Simulation summary

With GGA-PBEsol, we obtain for the band of the Zr-O stretch of O bonded to Hf and Zr (mixed with the Hf-O stretch of O bonded to Hf and Zr; one mode per cell) at the reacting site after the step Hf-O-H* + ZrCl4 → Hf-O-ZrCl3* + HCl (earlier: HfCl4 binds at O-H and loses Cl as HCl, then H2O replaces the grafted group's Cl with OH, releasing HCl (three times)) on (101)-oriented alpha-cristobalite SiO2 with 4.9 Q3 Si-OH surface sites per nm² (A_cell = 1.6 nm²) (remark: the product may have lower forms) a bond length averaged over the stretching bonds of 1.944 Å.